Simulation summary

1. parallel bilayer of HfS2 with its upper layer shifted 1/6 of the cell's long diagonal from AbC CaB stacking, sites lettered from the bottom, anions in capitals, AbC AbC is at 1/3: r2SCAN+rVV10 (remark: not checked against measurements) total energy referenced to the AbC AbC stacking order 46.39 meV per unit cell, interlayer gap Δz between the interfacial atomic planes 3.356 angstrom
2. 1L HfSe2 on 1L ZrSe2 in parallel orientation with AbC BcA registry, site order bottom to top, uppercase = anion, coherently strained layers: r2SCAN+rVV10 (remark: not checked against measurements) total energy referenced to the AbC AbC stacking order 26.01 meV per unit cell, interlayer gap Δz between the interfacial atomic planes 3.253 angstrom, potential step (top vacuum minus bottom vacuum) 18.2 mV, rigid-layer shear (C) mode frequency 9.6 cm-1, interlayer breathing frequency ω_LB in the rigid-layer model 28.0 cm-1, transferred electron density Δn (bottom layer → top layer) -0.47 ×10¹² cm⁻²
3. parallel bilayer of SnS2 on ZrS2 midway between AbC AbC and AbC BcA stacking, site order bottom to top, uppercase = anion, coherently strained layers: r2SCAN+rVV10 (remark: not checked against measurements) total energy referenced to the AbC AbC stacking order 20.33 meV per unit cell, interlayer gap Δz between the interfacial atomic planes 3.164 angstrom, potential step (top vacuum minus bottom vacuum) 8.1 mV
4. stack of two identically oriented SnSe2 monolayers in the AbC BcA arrangement, stacking listed bottom to top, anions in uppercase: LDA (remark: not checked against measurements) total energy referenced to the AbC AbC stacking order 50.35 meV per unit cell, interlayer gap Δz between the interfacial atomic planes 2.978 angstrom, rigid-layer shear (C) mode frequency 12.3 cm-1, interlayer breathing frequency ω_LB in the rigid-layer model 26.2 cm-1
5. parallel bilayer of PtSe2 on SnS2 with its upper layer shifted 1/6 of the cell's long diagonal from AbC CaB stacking, sites lettered from the bottom, anions in capitals, strained to a common lattice, AbC AbC is at 1/3: r2SCAN+rVV10 (remark: not checked against measurements) total energy referenced to the AbC AbC stacking order 52.42 meV per unit cell, interlayer gap Δz between the interfacial atomic planes 3.509 angstrom, potential step (top vacuum minus bottom vacuum) -50.8 mV
6. parallel bilayer of PtSe2 on HfS2 midway between AbC AbC and AbC BcA stacking, site order bottom to top, uppercase = anion, coherently strained layers: optB86b-vdW (remark: not checked against measurements; sensitive to the choice of valence shells) total energy referenced to the AbC AbC stacking order 24.48 meV per unit cell, interlayer gap Δz between the interfacial atomic planes 3.127 angstrom
7. 1L SnSe2 on 1L ZrSe2 in parallel orientation with AbC BcA registry, site order bottom to top, uppercase = anion, coherently strained layers: optB86b-vdW (remark: not checked against measurements; sensitive to the choice of valence shells) total energy referenced to the AbC AbC stacking order 23.04 meV per unit cell, interlayer gap Δz between the interfacial atomic planes 3.095 angstrom
8. stack of two identically oriented PtSe2 monolayers in the AbC BcA arrangement, stacking listed bottom to top, anions in uppercase: rev-vdW-DF2 (remark: not checked against measurements; sensitive to the choice of valence shells) total energy referenced to the AbC AbC stacking order 54.52 meV per unit cell, interlayer gap Δz between the interfacial atomic planes 3.055 angstrom
9. parallel bilayer of SnS2 on HfS2 midway between AbC AbC and AbC BcA stacking, site order bottom to top, uppercase = anion, coherently strained layers: HSE06-D3(BJ) on r2SCAN+rVV10 geometries (remark: not checked against measurements; sensitive to the layer spacing, which this method didn't relax) total energy referenced to the AbC AbC stacking order 29.82 meV per unit cell
10. parallel bilayer of PtSe2 on ZrS2 with its upper layer shifted 5/6 of the cell's long diagonal from AbC CaB stacking, sites lettered from the bottom, anions in capitals, strained to a common lattice, AbC AbC is at 1/3: r2SCAN+rVV10 (remark: not checked against measurements) total energy referenced to the AbC AbC stacking order 56.50 meV per unit cell, interlayer gap Δz between the interfacial atomic planes 3.423 angstrom, potential step (top vacuum minus bottom vacuum) 102.2 mV